Computed values

- a rearranged form of amorphous Si3N4 with NH2 and NH, after adsorbing 0.9 HCl per nm², 1.16 nm² cell: r2SCAN+rVV10 (remark: a rebuilt layer, which a real surface needn't reach; one patch of a glass that a learned potential made) surface-modification-induced change in vacuum level relative to the electrostatic potential at the slab center -0.02 eV